Simulation summary

DFT-PBEsol gives VWSi4 (1 1 0) [C2/m] (11.7 Å thick layer) an average DOS within approximately ±0.2 eV of the Fermi level of 0.503 states/eV per atom.
DFT-PBE gives a (0 0 1)-oriented surface of niobium monohydride (NbH) [I4/mmm] (7.9 Å thick layer) an average DOS within approximately ±0.2 eV of the Fermi level of 0.793 states/eV per atom.
DFT-PBEsol gives CaMn2P2 [P-3m1] an average DOS within approximately ±0.2 eV of the Fermi level of 0.665 states/eV per atom, a spin polarisation of the electronic states near the Fermi level of 13.77 % and a largest on-site spin moment of 1.725 μ_B.
DFT-PBE gives the (010) surface of PtPdSi2 [Pmc21] (18.3 Å film) an average DOS within approximately ±0.2 eV of the Fermi level of 0.422 states/eV per atom.
DFT (LDA) predicts that an isolated sheet of PtTe [R-3m] (3-layer-thick film) has an average DOS within approximately ±0.2 eV of the Fermi level of 0.486 states/eV per atom.
DFT-PBEsol gives WAl12 (0 0 1) [Im-3] (3.8 Å thick layer) an average DOS within approximately ±0.2 eV of the Fermi level of 0.567 states/eV per atom.
DFT (LDA) predicts that a film, in (11-20) orientation, of HgIn (thickness: approx. 7 Å) has an average DOS within approximately ±0.2 eV of the Fermi level of 0.477 states/eV per atom.
DFT-PBE predicts that ordered YAlGe0.5Si0.5 (0 1 0) [Amm2] (8.0 Å thick layer) (remark: doubtful) has an average DOS within approximately ±0.2 eV of the Fermi level of 0.486 states/eV per atom.
DFT-PBEsol predicts that FeB-type titanium monosilicide has an average DOS within approximately ±0.2 eV of the Fermi level of 0.313 states/eV per atom.
DFT-PBEsol gives bcc iron (1 1 0) (8.0 Å thick layer) an average DOS within approximately ±0.2 eV of the Fermi level of 1.196 states/eV per atom, a spin polarisation of the electronic states near the Fermi level of 3.48 % and a largest on-site spin moment of 2.563 μ_B.
revPBE predicts that the (001) surface of TiRuGe [P4/nmm] (18.2 Å film) has an average DOS within approximately ±0.2 eV of the Fermi level of 0.430 states/eV per atom.
DFT-PBEsol predicts that Ni2TlSe2 (1 0 1) [I4/mmm] (7.3 Å thick layer) has an average DOS within approximately ±0.2 eV of the Fermi level of 0.999 states/eV per atom.